DFT results

r2SCAN+D3(BJ) gives monoclinic ZrHf2STeSe4 [Cm] an excess enthalpy over a mechanical mixture of Cm Hf2ZrSSe5 and Cm Hf2ZrSTe5 of 1.000 meV per atom.